Calculations on the (100) surface of Ta4WMn (P4/mmm) (ending in half a plane of Ta2W over Ta2Mn) with DFT (r2SCAN) yield an outer atoms move out from slab middle (Ta) of -0.33 Å and an outer atoms move out from slab middle (W) of -0.18 Å. With DFT (r2SCAN), we obtain for the (10-11) facet of Sc2BiSe (R-3m, #166) (terminated by half a layer of Se, with Sc beneath) an outer atoms move out from slab middle (Se) of -0.12 Å.